Simulation summary

CdHg$_{3}$STe$_{3}$ (Amm2, No. 38), +0.8% equibiaxial strain in (001) | DFT (PBEsol) (remark: without LO-TO splitting) | maximum zone-center phonon frequency (no LO-TO splitting): 219 cm-1
Cr$_{4}$Zn (I4/m, No. 87) | HSE06 hybrid DFT (remark: without LO-TO splitting) | maximum zone-center phonon frequency (no LO-TO splitting): 342 cm-1